Simulation summary

decomposition of surface-bound CH2CCHC to surface-bound CHCCHC and hydrogen adatom on Ru(10-11)
functional: harmonic transition-state theory on rev-vdW-DF2
remark: this method missed its lab check on barriers
log10(kf/s⁻¹) at 200 °C: 11.1
log10(kf/s⁻¹) at 300 °C: 11.5
log10(kf/s⁻¹) at 400 °C: 11.8
log10 kb (s⁻¹ per site, unit coverages) at 300 °C: 7.2

CH3C(CH3)N* + O* -> CH3C(CH2)N* + OH* on Mo (110)
functional: harmonic transition-state theory on RPBE//rev-vdW-DF2
log10(kf/s⁻¹) at 200 °C, per site at unit coverages: -1.4
log10(kf/s⁻¹) at 300 °C, per site at unit coverages: 1.0
log10(kf/s⁻¹) at 400 °C, per site at unit coverages: 2.8
log10 kb (s⁻¹ per site, unit coverages) at 300 °C: 6.8

reaction Rh(EtCp)(chd)* → Rh(EtCp)* + chd* on Rh(111), chd: 1,3-cyclohexadiene
functional: harmonic transition-state theory on r2SCAN+rVV10//rev-vdW-DF2
remark: the same calculation in rev-vdW-DF2 missed its lab check on barriers; a much lower path may exist; DFT didn't follow the whole path; the slab's lower magnetic state isn't used
log10(kf/s⁻¹) at 200 °C: -9.2
log10(kf/s⁻¹) at 300 °C: -5.3
log10(kf/s⁻¹) at 400 °C: -2.6
log10 kb (s⁻¹ per site, unit coverages) at 300 °C: -25.0
reactive sticking coefficient at 300 °C (log10): -6.2